Relaxed structures from a DFT study of the reaction O-H* + InMe3 → O-InMe2* + CH4 (first ligand exchange) on hydroxylated bixbyite Y2O3(111), with 3.1 bridging OH per nm²

They can include metastable forms and reference structures, such as a clean host or a free molecule. Learned potentials proposed many of the starting structures, and made any amorphous part.

A slab (C2H17InO78Y48), relaxed in r2SCAN+rVV10 with the first 49 atoms held:
146
Lattice="14.9658 0 0 -7.4829 12.9608 0 0 0 27.5" pbc="T T F"
H -1.825 3.313 6.002
H 5.525 9.718 6.001
H -3.696 12.884 6
H 0.259 6.599 6.153
H -1.896 9.438 6.152
H 1.63 9.884 6.155
O -1.912 3.443 6.949
O 5.454 9.577 6.948
O -3.539 12.894 6.947
O 0.044 6.606 7.089
O -1.782 9.615 7.089
O 1.737 9.692 7.09
O 3.625 6.319 7.573
O -3.821 6.657 7.573
O 0.195 12.936 7.573
O 10.947 0.073 7.771
O 9.253 3.141 7.771
O 2.074 3.438 7.77
O 5.58 3.372 7.772
O 7.615 6.438 7.772
O 9.425 9.44 7.77
Y -1.958 5.545 8.085
Y 3.656 8.487 8.086
Y -1.699 11.879 8.085
Y 3.739 2.058 8.239
Y 7.326 2.067 8.162
Y 11.31 2.204 8.24
Y 9.509 5.306 8.162
Y 5.612 5.577 8.162
Y 7.398 8.688 8.24
Y 1.765 5.472 8.426
Y -0.001 8.637 8.361
Y -3.624 8.691 8.426
Y 1.857 11.748 8.427
Y 0.221 2.395 8.503
Y -5.519 11.567 8.505
Y 5.295 11.95 8.504
O 1.839 0.818 8.775
O 13.335 1.179 8.775
O 7.274 10.954 8.776
O 5.481 0.798 9.087
O 11.531 4.343 9.086
O -0.263 4.528 9.118
O 5.435 7.81 9.087
O 3.69 10.464 9.118
O -3.429 10.92 9.118
O -1.657 7.545 9.301
O 1.773 7.75 9.302
O -0.12 10.617 9.302
O 7.567 2.312 10.314
O 5.684 5.237 10.317
O 9.167 5.39 10.308
O 11.025 1.926 10.481
O 3.641 2.455 10.489
O 7.784 8.583 10.474
O -4.047 8.605 10.632
O 0.236 2.156 10.736
O 2.051 5.164 10.655
O -5.735 11.677 10.723
O 1.989 12.138 10.65
O 5.5 12.077 10.731
Y 2.105 0.931 11.097
Y 13.094 1.343 11.119
Y 7.254 10.673 11.119
Y 5.615 1.343 11.192
Y 11 4.182 11.197
Y 5.865 7.433 11.171
Y 0.001 4.321 11.331
Y -3.742 10.791 11.315
Y 3.735 10.792 11.327
Y 7.48 4.315 11.363
Y 9.13 1.209 11.494
Y 3.966 4.438 11.523
Y 1.871 7.287 11.533
Y 9.345 7.291 11.486
Y -2.128 7.7 11.513
Y 0.224 10.927 11.545
O -0.228 6.522 11.884
O 1.974 9.491 11.947
O -1.755 9.91 11.9
O 4.036 0.006 11.981
O 12.949 3.473 12.016
O 5.495 9.459 12.006
O 7.184 0.055 12.191
O 11.309 6.19 12.178
O 3.965 6.732 12.166
O 5.764 3.24 12.408
O 9.27 3.389 12.393
O 7.39 6.331 12.393
O 13.15 0.847 13.331
O 1.662 1.048 13.302
O 7.618 10.984 13.35
O 0.309 4.205 13.548
O -4.051 10.648 13.514
O 3.763 11.138 13.523
O 9.521 0.826 13.594
O 9.473 7.846 13.582
O 3.407 4.371 13.679
O -1.878 7.817 13.818
O 0.191 10.628 13.854
O 1.67 7.369 13.981
Y -0.289 6.29 14.09
Y -1.989 10.017 14.148
Y 2.188 9.678 14.184
Y 5.656 9.901 14.21
Y -3.87 12.878 14.194
Y -0.017 0.046 14.328
Y -1.73 3.133 14.26
Y 3.803 6.519 14.331
Y -3.757 6.579 14.421
Y 0.077 12.9 14.426
Y 1.918 2.973 14.52
Y 9.355 3.051 14.547
Y 7.671 6.589 14.544
Y 11.319 0.152 14.571
Y 5.452 3.33 14.561
Y 9.171 9.748 14.571
O 7.343 2.188 14.93
O -2.082 5.208 14.856
O 9.396 5.266 14.924
O 5.746 5.515 14.931
O 4.042 8.618 14.87
O -1.949 12.134 14.868
O 3.84 1.939 15.02
O 11.345 2.315 15.092
O 7.283 8.682 15.093
O -0.079 2.013 15.434
O 5.726 11.901 15.564
O -5.689 11.985 15.551
O -3.892 8.733 15.684
O 2.025 11.918 15.682
O 1.637 4.074 16.535
H 5.841 11.726 16.502
H -5.588 12.226 16.477
H -3.753 8.753 16.635
H 1.962 11.799 16.633
H 2.377 4.219 17.131
H -1.841 4.453 17.218
In 0.182 2.664 17.439
H 2.385 1.098 17.678
C -1.531 3.816 18.049
H 0.988 0.188 18.319
C 1.489 1.159 18.301
H 12.606 3.159 18.312
H -1.285 4.436 18.912
H 1.795 1.391 19.321

A slab (C2H17InO78Y48), relaxed in r2SCAN+rVV10 with the first 49 atoms held:
146
Lattice="14.9658 0 0 -7.4829 12.9608 0 0 0 27.5" pbc="T T F"
H -1.825 3.313 6.002
H 5.525 9.718 6.001
H -3.696 12.884 6
H 0.259 6.599 6.153
H -1.896 9.438 6.152
H 1.63 9.884 6.155
O -1.912 3.443 6.949
O 5.454 9.578 6.948
O -3.539 12.894 6.947
O 0.044 6.606 7.089
O -1.782 9.615 7.089
O 1.737 9.692 7.09
O 3.625 6.319 7.573
O -3.821 6.657 7.573
O 0.195 12.936 7.573
O 10.947 0.073 7.771
O 9.253 3.142 7.771
O 2.074 3.438 7.77
O 5.58 3.372 7.772
O 7.615 6.438 7.772
O 9.425 9.44 7.77
Y -1.958 5.546 8.085
Y 3.656 8.487 8.086
Y -1.699 11.879 8.085
Y 3.739 2.058 8.239
Y 7.326 2.067 8.162
Y 11.31 2.204 8.24
Y 9.509 5.306 8.162
Y 5.612 5.577 8.162
Y 7.398 8.688 8.24
Y 1.765 5.472 8.426
Y -0.001 8.637 8.362
Y -3.624 8.691 8.426
Y 1.857 11.748 8.427
Y 0.221 2.395 8.503
Y -5.519 11.567 8.505
Y 5.295 11.95 8.504
O 1.839 0.818 8.775
O 13.334 1.179 8.775
O 7.274 10.954 8.776
O 5.481 0.798 9.087
O 11.531 4.343 9.086
O -0.264 4.528 9.118
O 5.435 7.81 9.087
O 3.69 10.464 9.118
O -3.429 10.92 9.118
O -1.657 7.545 9.301
O 1.773 7.75 9.302
O -0.12 10.617 9.302
O 7.584 2.317 10.317
O 5.716 5.238 10.312
O 9.169 5.409 10.322
O 11.027 1.931 10.482
O 3.645 2.442 10.48
O 7.784 8.567 10.473
O 2.043 5.154 10.643
O 1.985 12.156 10.637
O 0.227 2.147 10.733
O -4.046 8.602 10.654
O -5.726 11.683 10.725
O 5.506 12.085 10.729
Y 2.102 0.943 11.123
Y 13.095 1.34 11.122
Y 7.263 10.662 11.085
Y 5.627 1.343 11.19
Y 10.994 4.191 11.193
Y 5.832 7.41 11.18
Y 0.005 4.315 11.326
Y -3.734 10.794 11.319
Y 3.719 10.812 11.299
Y 7.489 4.317 11.383
Y 9.145 1.212 11.518
Y 3.973 4.436 11.486
Y 1.87 7.292 11.536
Y 9.33 7.302 11.517
Y -2.109 7.683 11.541
Y 0.225 10.936 11.536
O -0.231 6.481 11.914
O 1.972 9.52 11.905
O 5.48 9.468 11.929
O -1.746 9.898 11.907
O 4.038 0.018 11.999
O 12.927 3.472 12.016
O 7.202 0.065 12.203
O 11.287 6.205 12.217
O 3.938 6.694 12.175
O 5.791 3.23 12.399
O 9.288 3.387 12.413
O 7.371 6.344 12.443
O 7.666 10.919 13.307
O 13.187 0.856 13.362
O 1.649 1.093 13.351
O 0.271 4.115 13.534
O -4.024 10.652 13.527
O 3.776 11.134 13.503
O 9.582 0.801 13.62
O 3.441 4.28 13.584
O 9.389 7.857 13.646
O 0.203 10.637 13.844
O 1.631 7.463 13.86
O -1.848 7.796 13.858
Y 2.185 9.657 14.147
Y 5.597 9.916 14.093
Y -1.755 3.132 14.226
Y -0.211 6.227 14.153
Y -1.957 10.014 14.151
Y -3.846 12.921 14.213
Y 7.455 12.896 14.331
Y 3.644 6.419 14.411
Y -3.742 6.578 14.439
Y 0.112 12.89 14.434
Y 11.385 0.091 14.642
Y 9.378 3.028 14.562
Y 1.951 3.058 14.564
Y 5.467 3.335 14.551
Y 7.636 6.602 14.601
Y 9.23 9.779 14.585
O 4.056 8.555 14.778
O 7.368 2.184 14.921
O -2.091 5.186 14.866
O 9.342 5.275 14.937
O 5.718 5.516 14.943
O -1.928 12.143 14.871
O 3.834 1.977 15.088
O 11.374 2.281 15.13
O 7.258 8.847 15.394
O 5.892 11.705 15.529
O -5.633 12.012 15.51
O -0.045 2.013 15.558
O 1.869 5.208 15.687
O -3.883 8.732 15.7
O 2.057 11.879 15.689
H -0.271 1.995 16.492
H -5.587 12.114 16.465
H 1.792 5.329 16.638
H -3.731 8.751 16.648
H 2.016 11.712 16.635
In 6.564 10.214 17.019
H 4.213 8.889 17.209
H -5.687 10.345 17.719
C 4.735 9.508 17.937
C 8.357 10.742 18.15
H 4.113 10.367 18.197
H -6.507 11.823 18.273
H 4.936 8.936 18.843
H 8.254 10.313 19.148

A slab (C2H17InO78Y48), relaxed in r2SCAN+rVV10 with the first 49 atoms held:
146
Lattice="14.9658 0 0 -7.4829 12.9608 0 0 0 27.5" pbc="T T F"
H -1.825 3.313 6.002
H 5.525 9.718 6.001
H -3.696 12.884 6
H 0.259 6.599 6.153
H -1.896 9.438 6.152
H 1.63 9.884 6.155
O -1.912 3.443 6.949
O 5.454 9.577 6.948
O -3.539 12.894 6.947
O 0.044 6.606 7.089
O -1.782 9.615 7.089
O 1.737 9.692 7.09
O 3.625 6.319 7.573
O -3.821 6.657 7.573
O 0.195 12.936 7.573
O 10.947 0.073 7.771
O 9.253 3.141 7.771
O 2.074 3.438 7.77
O 5.58 3.372 7.772
O 7.615 6.438 7.772
O 9.425 9.44 7.77
Y -1.958 5.545 8.085
Y 3.656 8.487 8.086
Y -1.699 11.879 8.085
Y 3.739 2.058 8.239
Y 7.326 2.067 8.162
Y 11.31 2.204 8.24
Y 9.509 5.306 8.162
Y 5.612 5.577 8.162
Y 7.398 8.688 8.24
Y 1.765 5.472 8.426
Y -0.001 8.637 8.361
Y -3.624 8.691 8.426
Y 1.857 11.748 8.427
Y 0.221 2.395 8.503
Y -5.519 11.567 8.505
Y 5.295 11.95 8.504
O 1.839 0.818 8.775
O 13.335 1.179 8.775
O 7.274 10.954 8.776
O 5.481 0.798 9.087
O 11.531 4.343 9.086
O -0.263 4.528 9.118
O 5.435 7.81 9.087
O 3.69 10.464 9.118
O -3.429 10.92 9.118
O -1.657 7.545 9.301
O 1.773 7.75 9.302
O -0.12 10.617 9.302
O 7.584 2.317 10.318
O 5.716 5.238 10.312
O 9.169 5.409 10.322
O 11.027 1.931 10.482
O 3.645 2.441 10.481
O 7.784 8.568 10.473
O 2.043 5.154 10.643
O 1.985 12.156 10.637
O 0.227 2.146 10.734
O -4.046 8.603 10.654
O -5.725 11.683 10.725
O 5.505 12.086 10.729
Y 2.101 0.942 11.124
Y 13.095 1.34 11.122
Y 7.264 10.662 11.084
Y 5.627 1.343 11.191
Y 10.994 4.191 11.194
Y 5.831 7.41 11.18
Y 0.005 4.315 11.326
Y -3.733 10.794 11.319
Y 3.718 10.813 11.298
Y 7.489 4.317 11.383
Y 9.145 1.212 11.517
Y 3.973 4.436 11.487
Y 1.87 7.291 11.536
Y 9.33 7.302 11.516
Y -2.108 7.683 11.541
Y 0.225 10.936 11.537
O -0.231 6.48 11.915
O 1.972 9.519 11.905
O 5.48 9.469 11.926
O -1.746 9.898 11.907
O 4.038 0.018 12.001
O 12.927 3.472 12.016
O 7.202 0.065 12.203
O 11.287 6.205 12.217
O 3.938 6.694 12.175
O 5.791 3.23 12.4
O 9.288 3.388 12.412
O 7.371 6.344 12.443
O 7.666 10.92 13.307
O 13.188 0.856 13.362
O 1.649 1.092 13.353
O 0.271 4.115 13.534
O -4.024 10.653 13.527
O 3.773 11.134 13.503
O 9.582 0.802 13.619
O 3.442 4.281 13.585
O 9.39 7.857 13.646
O 0.204 10.637 13.845
O 1.632 7.462 13.861
O -1.847 7.796 13.858
Y 2.186 9.654 14.147
Y 5.596 9.916 14.089
Y -1.755 3.132 14.226
Y -0.211 6.227 14.153
Y -1.957 10.014 14.151
Y -3.847 12.92 14.215
Y 7.454 12.895 14.334
Y 3.646 6.422 14.412
Y -3.742 6.578 14.439
Y 0.112 12.891 14.434
Y 11.385 0.091 14.643
Y 9.378 3.028 14.562
Y 1.951 3.059 14.565
Y 5.467 3.335 14.551
Y 7.636 6.602 14.6
Y 9.229 9.779 14.584
O 4.059 8.556 14.775
O 7.367 2.184 14.922
O -2.09 5.186 14.866
O 9.342 5.275 14.937
O 5.718 5.517 14.947
O -1.928 12.144 14.871
O 3.834 1.977 15.088
O 11.374 2.281 15.129
O 7.259 8.846 15.391
O 5.887 11.704 15.528
O -5.634 12.008 15.515
O -0.045 2.012 15.559
O 1.87 5.209 15.688
O -3.884 8.731 15.7
O 2.056 11.885 15.694
H -0.272 1.996 16.493
H -5.589 12.113 16.469
H 1.791 5.33 16.638
H -3.732 8.751 16.648
H 2.002 11.736 16.642
In 6.541 10.202 17.014
H 3.867 9.974 17.445
H 4.611 8.386 17.644
H -5.727 10.361 17.753
C 4.71 9.443 17.888
C 8.309 10.761 18.166
H -6.565 11.846 18.264
H 4.698 9.576 18.97
H 8.197 10.353 19.172
